First-principles data

[HISS] diamond-cubic Ge in Fd-3m, vacancy of Ge next to interstitial H, net spin 1 μB at charge 0 and 0 μB at charge -1 (remark: the spin is unsure; a lower electronic state was found; such barriers missed their lab check, and real ones can be far lower): Marcus barrier height for hole trapping at the defect with charge -1 = 0.04 eV
[DFT-PBEsol] low-cristobalite SiO2(101) (single-silanol coverage: 4.9 nm⁻²), band of the Mo-N stretch of N bonded to two C and Mo (mixed with the rock of CH3 bonded to C; skeletal bend at Mo bonded to three N and O; one mode per cell) at the reacting site after the step O-H* + Mo(NtBu)2(NMe2)2 → O-Mo(NtBu)2(NMe2)* + HNMe2, A_cell = 1.6 nm² (remark: not checked against measurements; the product may have lower forms): I_IR per cell (E ⊥ surface) = 1.1 km/mol
[DFT-r2SCAN] Rh in Fm-3m, free-standing 3.08 nm thick (111) film, 14-layer slab at 300 K, current in the [10-1] direction, from site projections within atomic spheres (remark: magnetic here, unlike the bulk, perhaps spuriously; functionals differ widely on its moments): relative contribution of atomic layer 7 from the top to the ballistic conductance = 7.0 %
[DFT-r2SCAN] H interstitial near the Al2O3/Al0.25Ga0.75N(0001) interface, 3.8 Å from interface 1 into the amorphous Al2O3 layer, Ga-polar Al0.25Ga0.75N(0001) in contact with a-Al2O3, +1 charge state bonded to 1 O, -1 charge state bonded to 2 Al (remark: one site in one model; its depth differs with its charge; the same calculation in HSE06 missed its lab check): effective Hubbard correlation energy U of the defect at charge 0 = -2.91 eV
[transition-state theory on ωB97M(2)//PBE0-D3(BJ)] gas-phase reaction BiEt3 + H2O → BiEt2(OH) + C2H6 (remark: not checked against measurements; the barrier from the reactants' complex may be much higher): log10(k_obs/s⁻¹) under pseudo-first-order conditions, 100 Pa co-reactant, 200 °C = -15.5, log10(k_obs/s⁻¹) under pseudo-first-order conditions, 100 Pa co-reactant, 300 °C = -12.2, log10(k_obs/s⁻¹) under pseudo-first-order conditions, 100 Pa co-reactant, 400 °C = -9.9
[DFT-r2SCAN] interstitial hydrogen in low-density amorphous InGaZnO4 (5.24 g/cm³), q = -1, hydroxyl with O–Zn = 2.05 Å and O–In = 2.16 Å, next O at 2.98 Å from H (remark: a learned potential made the glass; this method's wavenumbers just missed their lab check): harmonic O-H stretching frequency = 3792 1/cm, d_O-H = 0.962 Å, H Bader charge = 0.55 e
[LDA on r²SCAN+rVV10 geometries] a free-standing (-111) film of 6 cation layers cut from monoclinic (P21/c) HfO2, bare, doped with 1 Nb for Hf and 1 N for O per 44 Å² cell, dopants in the outermost cation layer (remark: not checked against measurements): solution energy (taking up monoclinic NbON and giving off monoclinic HfO2) = 0.107 eV per Nb, doping-induced shift of the dopant-side vacuum level relative to the far-side vacuum level = -0.20 eV
[CCSD(T)//ωB97X-D3(BJ)] homogeneous gas reaction in which NbCl5 and AlH3 swap ligands to yield NbHCl4 and AlH2Cl (remark: not checked against measurements): heat of reaction ΔH at 298 K = -63.1 kJ/mol
[DFT-HSE06] wurtzite Al0.75Sc0.25N doped with 33.3% Ga on the cation sites, stress-free, Al20Ga16Sc12N48 SQS supercell, one configuration (remark: the same calculation in r2SCAN+rVV10 missed its lab check): ε_xx^∞ (x ⊥ c) = 4.90, electronic dielectric constant along [0001] = 5.07
[DD-PBE0 on HSE06 geometries] Si, Zn–vacancy pair (Zn_Si–V_Si), net charge -2, S = 1 spin state, roughly trigonal (C_3v): net unpaired spin on all silicon atoms combined = 1.98 electrons, net unpaired spin on all zinc atoms combined = 0.02 electrons
[LDA on r²SCAN+rVV10 geometries] V_O at the 180° (100) domain wall in orthorhombic Pca2_1 HfO2, with the tetragonal pattern reversed and the polar layers in register, charge +2, defect at (0.25, 0.25, 0.25) of the non-polar parent's cell, 4-fold O site, one defect per 51 Å² of wall, wall moving with oxygen crossing the cation plane (remark: not checked against measurements): pristine-wall migration barrier for the same area of wall = 0.124 eV
[DFT-HSE06] AsGa, As vacancy (V_As), energetically preferred configuration in each charge state: relaxation volume (charge state +3, electron reservoir at the VBM) = 26.4 Å³, defect relaxation volume in charge state +3 at E_F = E_CBM = 82.6 Å³, sensitivity of the defect formation energy to biaxial tensile strain in the (001) plane, charge state +3, electron chemical potential at the VBM = -136 meV/%, rate of change of formation energy with axial tensile strain, stress applied along [110] only, charge +3, electron chemical potential at the valence band maximum = -67 meV/%